1. substrate-free HfO2 film with a thickness of 6 cation layers, cut parallel to the (100) plane of the polar Pca21 crystal, bulk P ∥ c, clean slab: one-shot HSE06 on r2SCAN+rVV10 orbitals and geometries (remark: not checked against measurements; it may have no barrier to the lower form; only metastable) surface energy (mean of both faces) 1.53 J m-2, energy difference E − E_m (m: bulk monoclinic P21/c phase) 474.3 meV per cation
2. theta-Al2O3 (100) slab model (space group C2/m, 6 cation layers, no substrate), p(2×1), on each face 1 O each exchanged for 2 Cl per 33 Å² cell, hkl on a = 11.8, b = 2.9, c = 5.6 Å: PBEsol on r2SCAN+rVV10 geometries (remark: not checked against measurements) surface energy (mean of both faces, relative to the crystal and free HCl and H2O at 0 K) 0.98 J m-2, E_rel (ref. bulk α corundum R-3c + free HCl + free H2O, T = 0 K) 260.6 meV per cation, parent-phase energy relative to α-corundum (R-3c) 94.7 meV per cation, reaction energy relative to the bare film per O replaced by 2 Cl, consuming HCl and releasing H2O (negative if favorable) 0.505 eV, absolute value of the vacuum-level discontinuity across the film 0.00 eV